DFT results

crystal  space group  case  functional  calculated smallest direct gap [eV]
ScAlN2  P3m1  -  r²SCAN0  5.652
orthorhombic GaAl2BAs4  Amm2  lattice parameters set to GaAl2BP4 values  HSE06 hybrid DFT  1.218